Formula; Space group; Case; Method; Remark; E_f [eV]
triclinic Zr3Lu4O12; P-1, #2; neutral Zr vacancy defect (VZr) (site 1 of 2), supercell size: 38 atoms, reference: pure elements; r²SCAN+D3(BJ)-ATM; doubtful: it includes the strain energy of another functional's geometry; 16.91
monoclinic Hg2AsCl2; C2/m, #12; neutral Hg antisite on the Cl site (HgCl) (site 2 of 3), supercell size: 40 atoms, reference: pure elements; HSE06; doubtful: it includes the strain energy of another functional's geometry; 2.19